Crystal; Space group; System; Theory; Sb isomer shift δ (vs. InSb) [mm/s]; Quadrupole coupling eQV_zz at the Sb site [mm/s]; Main component V_zz of the EFG tensor at Sb [×10²¹ V/m²]; (V_xx − V_yy)/V_zz at the Sb site
CoBa2SbO6; C2/m; 121Sb Mössbauer spectroscopy; r²SCAN; 7.54; -2.20; 5.01; 0.18
La3SbAsO; P21/m; 121Sb Mössbauer spectroscopy; r2SCAN+rVV10; 1.23; -2.49; 5.69; 0.09